First-principles data

| Formula | Space group | Functional | Remark | Result |
|---|---|---|---|---|
| triclinic Sr8CrSn7O24 | P-1 | r²SCANh | the magnetic order is undecided | net spin moment 0.05 μB per atom |
| hexagonal CaNi5Pt42 | P-6m2 | r²SCAN | with spin-orbit coupling | E_hull (compound itself excluded from the hull) 32 meV atom⁻¹ |